{"formula": "TiHfZrNbO8", "sg": "No. 47", "xc": "PBEsol", "remark": "doubtful: the cell and its end members may not have kept one structure", "energy of mixing from TiHf2NbO8 and TiZr2NbO8 in the Pmmm structure [meV/atom]": -0.524}